First-principles data

Formula, Space group, Theory, Remark, Log moment slope with log volume, Hydrostatic bulk modulus [GPa]
tetragonal GdMn4Al8, I4/mmm, r²SCAN, -, 0.80, 96.5
rhombohedral Ba2Sr3, R-3m, r²SCAN, -, -0.14, 10.4
tetragonal MnGaRhO6, P4_2nm, r2SCAN+U, -, 0.76, 228
hexagonal Ho6FeBi2, P-62m, r2SCAN+rVV10, 4f moments left out, 0.56, 62.1
orthorhombic Y5Sn2Sb2, Cmce, r2SCAN+rVV10, -, 0.50, 65.7
orthorhombic VRhGe, Pnma, r²SCAN, -, 1.26, 163
monoclinic Ti4Ni2Ga5, P2/m, r²SCAN, -, 0.51, 128
rhombohedral La2Ni16Al, R3m, r²SCAN, -, 1.94, 153
full-Heusler Ru2VSi, -, r²SCAN, -, 1.21, 274
MnRhIrPt, Pmmm, r²SCAN, -, 0.67, 245
monoclinic V8Cr2Mn, C2/m, r²SCAN, -, 17.5, 122
VRu3, P63/mmc, r²SCAN, -, 8.72, 292
Co2RuZnN, P4/mmm, r²SCAN, -, 1.64, 224
cubic MnRuRhSb, F-43m, r²SCAN, -, 0.18, 199
monoclinic Tb2Cr2C3, C2/m, r²SCAN, 4f moments left out, 4.91, 154
Ba4Mg3Ga2, C2/m, r²SCAN, -, 2.11, 16.0
tetragonal V2NiPd, P4/mmm, r²SCAN, -, 6.29, 184
rhombohedral SrSc2Mg9, R-3m, r²SCAN, -, 1.23, 38.8
La3AuC, C2/m, r²SCAN, -, 2.76, 46.5
orthorhombic VIrSi, Pnma, r²SCAN, -, 1.35, 206
Cr3MnRh12, P4/mmm, r²SCAN, -, 1.14, 231
trigonal Sc2HfZn3, P-3m1, r²SCAN, -, 2.20, 94.9
orthorhombic Zr3TiBi2, Immm, r²SCAN, -, 2.41, 101
cubic Ba12Cu6Al, Im-3, r²SCAN, -, 0.64, 14.5